DFT results

GGA-PBEsol predicts that aluminium monoxycarbide in P-6m2, #187 has a lowest optical phonon at the zone centre (negative if imaginary) of 300.1 cm⁻¹, a mean electronic relative permittivity of 5.297 and a long-wavelength refractive index (mean over directions) of 2.301. Experiment gives Al2CO (hexagonal, P63mc) a refractive index of 2.16 (at 589 nm, along c).
r²SCAN predicts that SrVF6 in Cmme, #67 has a largest spin moment on one atom of 1.000 μB.
r2SCAN+rVV10 predicts that a two-dimensional structure of BiSb3Se2Te4 (+0.8% uniaxial strain in its plane, at right angles to a shortest lattice vector) has an electron affinity of 4.3 eV.
GGA-PBE gives ordered Hf0.5Ti0.5O2 in Cm, #8 (-1% uniaxial strain along [010]) (remark: doubtful) a mean electron mass of 4.09 electron masses.
TPSS predicts that W2SSeTe2 in P3m1 has a theoretical smallest direct gap of 1.064 eV.
r²SCAN gives CoAgAl in I4mm, #107 (+1.6% uniaxial strain along [001], other dimensions held) a mean Fermi velocity of 4.652 10⁵ m/s.
GGA-PBEsol gives HfZr2SnS8 in I-4, #82 (at 4 GPa) a hole mass (harmonic mean over directions) of 0.487 m_e.
GGA-PBEsol gives WPb2 in P6222, #180 (+2% biaxial strain in the (0001) plane) a strain normal to the (0001) plane of -1.591 %.
GGA-PBE predicts that Fe2CoPd in P-6m2, #187 has an energy of formation of 0.1 eV per atom.
GGA-PBEsol predicts that HfSnO4 in Cmmm has an energy of formation of -2.7 eV per atom.
GGA-PBEsol predicts that Li2BiNbO6 in R-3 has a hole mass (harmonic mean over directions) of 1.993 m_e.
rev-vdW-DF2 gives a two-dimensional structure of Bi2PCl2I an ionization potential of 5.2 eV.
r²SCAN gives InGa2P2As in P3m1 (remark: without LO-TO splitting) a top optical phonon of 360 cm⁻¹.
GGA-PBEsol predicts that rock salt scandium(III) nitride (-1% biaxial strain in the (001) plane) has a lowest optical phonon at the zone centre (negative if imaginary) of 280.5 cm⁻¹.
GGA-PBEsol predicts that PtS-type platinous oxide (remark: without LO-TO splitting) has a top optical phonon of 634 cm⁻¹. When it is measured, the highest zone-centre phonon is 657 cm⁻¹ (B1g, highest of Raman-active modes only, Raman scattering).
GGA-PBE gives ScPO4 in I-4 a lowest optical phonon at the zone centre (negative if imaginary) of 47.81 cm⁻¹.